Computed values

Formula, Symmetry, System, Theory, Remark, Activation energy of diffusion at a fixed vacancy concentration [eV]
W2C, P-31m, "vacancy-mediated migration of Mg, W-site substitutional–vacancy pair, vacancy also on the W site", DFT-r2SCAN, this method missed its lab check, 3.11